DFT results

| formula | symmetry | theory | formation energy [eV per atom] |
|---|---|---|---|
| BaCaEuSb2 | Cmc21 | r2SCAN+rVV10 | -1.26 |
| C7H9ClN4O | P-1 | r2SCAN+rVV10 | -0.29 |
| C11H10Br2N4 | C2/c | r2SCAN+rVV10 | -0.01 |
| SrAgZnSi2 | I-4m2 | r2SCAN | -0.34 |
| Rb6Au2OCl2 | C2/m | r2SCAN+rVV10 | -1.17 |
| strontium palladium tin arsenide (Sr2Pd4Sn3As) | P-4m2 | r2SCAN | -0.74 |
| K2SrI2Cl2 | I4/mmm | r2SCAN+rVV10 | -2.13 |
| RaCrP2O7 | P-1 | r2SCAN+U | -2.73 |
| C4H9NO4S | Pc | r2SCAN+rVV10 | -0.62 |
| V-Ni-Cu compound VNi14Cu | P4/mmm | r2SCAN | -0.02 |
| Ti-W-Zn compound Ti2WZn | P4/mmm | r2SCAN | -0.08 |
| Ir-Pt compound IrPt5 | C2/m | r2SCAN | 0.04 |
| magnesium iron boride (MgFe3B2) | P6422 | r2SCAN | -0.15 |
| Ag2ZnGeTe4 | I-42m | r2SCAN+rVV10 | -0.15 |
| HgAtF | P-1 | r2SCAN+rVV10 | -0.91 |
| Np-Al compound NpAl3 | Pm-3m | r2SCAN | -0.35 |